First-principles data

When ordered W0.5Mo0.5Si2(110) surface in Cmme, orthorhombic (5.9 Å thick layer) is calculated with LDA, the workfunction is 5.07 eV.